Mn3B (space group I-42m)
functional: MACE-MPA-0 (machine-learned potential)
formation energy: -0.34 eV/atom

titanium cobalt phosphide TiCoP (space group No. 216)
functional: PBEsol
formation energy: -1.10 eV/atom

Sc-Au-Sn compound ScAuSn (space group No. 189)
functional: r2SCAN+SOC
remark: doubtful: it includes the strain energy of another functional's geometry
formation energy: -0.69 eV/atom

Ti2Co3Al (space group P4/mmm)
functional: RPA@PBEsol
remark: doubtful: it includes the strain energy of another functional's geometry
formation energy: -0.42 eV/atom